At the CHGNet 0.3.0 (machine-learned potential) level, antiperovskite Ca3SnO (Pm-3m) (-0.75% biaxial strain in the (111) plane) (remark: without LO-TO splitting) shows a highest optical phonon frequency at Γ of 162 1/cm.
At the WC level, the Mo-Cr-Mn compound Mo$_{2}$CrMn$_{3}$ (R$\bar{3}$m) shows a computed energy band gap of 0.00 eV.
According to HSE06, the lithium calcium thorium telluride Li$_{2}$CaThTe$_{4}$ (P2/m) has a computed energy band gap of 1.56 eV.
At the r2SCAN level, GdAgO2 (R-3m) shows a wavenumber of the lowest-lying optical phonon at the Brillouin zone centre (negative if imaginary) of 79.29 1/cm.